Crystal	Space group	Method	Formation energy [eV per atom]
In9GaBi2	P4/mmm	r2SCAN meta-GGA	0.0
TiTaPdCu	P4mm	r2SCAN meta-GGA	-0.3
Zr3Ni2Cu4	P-62m	r2SCAN meta-GGA	-0.3
C13H16N4OS	P-1	r2SCAN+rVV10	-0.1